SG4 gives the (10-11) surface of Ta2W3 (R-3m) (15.0 Å film) a density of states within about 0.2 eV of the Fermi level of 0.648 states/eV per atom. GGA-PBEsol gives ZnMn3C (Pm-3m, no. 221) a lattice constant a of 3.783 Å. In the lab, it shows a = 3.92 Å (perovskite). optPBE-vdW predicts that a neutral Ti-site vacancy (7-fold site) in SnNi2Ti2 (P42/mnm, no. 136) (40-atom host supercell) has a density of states within about 0.4 eV of the Fermi level of 0.704 states/eV per atom. SevenNet-l3i5 (machine-learned potential) predicts that a neutral Ca-site vacancy in Zn7NiCa2 (P-4m2, no. 115) (30-site supercell, all Δμ = 0 relative to the elemental phases) has a formation energy of 2.43 eV. vdW-DF-cx gives VCo5 (Cmmm) (remark: doubtful) a density of states within about 0.2 eV of the Fermi level of 1.359 states/eV per atom, a spin polarisation near the Fermi level of -22.62 % and a largest spin moment on one atom of 0.989 μB. r²SCAN predicts that a Sn2Au2Ba(1 0 0) slab (P4/nmm, no. 129) (4.8 Å thick layer) has a work function of 3.41 eV. GW (G₀W₀@r2SCAN) predicts that NbOI3 (C2, no. 5) has a calculated widest gap near the Fermi level of 2.117 eV and a calculated gap between filled and empty levels of 2.117 eV. GGA-PBEsol gives a LaCsSTe(11-20) slab (R3m, no. 160) (4.5 Å thick layer) an ionization potential of 4.66 eV. r²SCAN gives a CuW4Ta5(1 1 0) slab (P4/mmm, no. 123) (6.8 Å thick layer) a surface energy of 2.98 J/m². GGA-PBEsol predicts that the (11-20) surface of Ti4SiC2As (P-6m2) (7.7 Å film) has a density of states within about 0.2 eV of the Fermi level of 0.480 states/eV per atom. r2SCAN+rVV10 gives an Al atom occupying a Pb lattice site in PbGeI4 (C2/m, no. 12) (doped with 16.7% aluminum) a lattice constant a of 14.22 Å, a lattice constant b of 4.346 Å, a lattice constant c of 7.593 Å, a mean distance from the doped site to its 6 nearest neighbours of 2.964 Å and a change in volume per atom of -1.531 %. GGA-PBEsol predicts that a CuTiZr(1 0 0) slab (I4mm, no. 107) (9.2 Å thick layer) has a surface energy of 2.19 J/m². HSEsol gives a Nb atom occupying a Zr lattice site in RhZr4Ge (I422, no. 97) (site fraction 1/16) a density of states within about 0.4 eV of the Fermi level of 0.757 states/eV per atom. HSE predicts that a 2D sheet of WSeTe (Pmmn, no. 59) (2L) has a calculated band gap of 1.49 eV. HSE gives the (100) surface of HfNi2Cu (I4/mmm) (3.8 Å film) (remark: doubtful) a density of states within about 0.2 eV of the Fermi level of 0.606 states/eV per atom. r²SCAN predicts that In substituting for Si in V6SiC3 (P21/m) (1 in 4) has a density of states within about 0.4 eV of the Fermi level of 0.641 states/eV per atom.